DFT results

| crystal | space group | functional | result |
|---|---|---|---|
| ordered Ba₀.₁₂₅Sr₀.₃₇₅Ca₀.₅ | Immm | r2SCAN | avg. Bader vol. (Ba) 54.4 Å3; avg. Bader vol. (Sr) 42.7 Å3; avg. Bader vol. (Ca) 55.9 Å3 |
| In₂Rh₄YZn | P4/mmm | r2SCAN | d_NN(Rh–In) 2.71 angstrom; d_NN(Rh–Zn) 2.71 angstrom; d_NN(Y–Rh) 2.84 angstrom |
| Mo₄V₈W | Cm | r2SCAN | minimum V–V interatomic distance 2.46 angstrom; d_NN(V–Mo) 2.53 angstrom; d_NN(V–W) 2.61 angstrom |
| Ca₃MgTe₄ | P4/mmm | r²SCAN+rVV10 shifted to the HSE06 gap | RI at 589 nm (polarization ⊥ c) 2.73; real part of the refractive index for E ∥ c at 589 nm 2.72 |
| BH₃Mg₃O₆ | P6₃/m | r2SCAN | second-order elastic constant C11 242 GPa; second-order elastic constant C12 73.4 GPa; second-order elastic constant C13 55.9 GPa; second-order elastic constant C33 187 GPa; second-order elastic constant C44 48.3 GPa |
| Br₆Mg₂Sr | P-31m | r²SCAN+rVV10 | avg. Bader vol. (Sr) 19.8 Å3; avg. Bader vol. (Mg) 5.9 Å3; avg. Bader vol. (Br) 39.0 Å3 |
| AuSnTe₃Y | P2₁/m | HSE06 | theoretical min. direct gap 1.36 eV; theoretical energy gap including spin-orbit interaction 0.92 eV; theoretical direct gap E_g,dir with spin-orbit coupling included 1.26 eV |
| SnTi₂V | P4/mmm | r2SCAN | shear modulus μ 60.8 GPa; tensile modulus 154 GPa; Poisson's ratio ν 0.27; mass density 6.38 g cm⁻³; bulk modulus 111 GPa; universal anisotropic index 0.65 |
| Al₂MgRh₂ | P4/mbm | r2SCAN | interband ε_2 at 3 eV 6.3; interband ε_2 at 5 eV 8.7 |
| Br₆MnNaTl | P312 | r²SCAN+U+rVV10 | basal-plane hole effective mass 1.5 m_0; c-axis hole effective mass 1.1 m_0 |
| UO₂(H₂PO₂)₂·H₂O | P2₁/c | r²SCAN+rVV10 | magnetic moment 0.0 Bohr magnetons per atom |
| Sr3Pd4P4 | Pmmm | r2SCAN | lightness (L*) 65; CIELAB a* 7; yellowness (b*) -3; chroma C* 7 |
| ordered SrIr₂In₀.₅Ga₁.₅ | P-4m2 | r2SCAN | Fermi-level DOS projected onto Sr 4d orbitals (per eV per Sr atom) 0.21; Fermi-level DOS projected onto Ir 5d orbitals (per eV per Ir atom) 0.40; Fermi-level DOS projected onto In 5s orbitals (per eV per In atom) 0.057; Fermi-level DOS projected onto In 5p orbitals (per eV per In atom) 0.28; Fermi-level DOS projected onto Ga 4s orbitals (per eV per Ga atom) 0.051; Fermi-level DOS projected onto Ga 4p orbitals (per eV per Ga atom) 0.31 |
| Br₆PbPu | C2/m | r²SCAN+rVV10 | ΔE_f -1.4 eV per atom |
| CoO₈Se₂Sr | R-3 | r²SCAN+U | site-resolved magnetic moment (Co) 2.65 μB |
| CeKLiO₃ | P2₁/m | HSE06 | theoretical band gap 4.2 eV |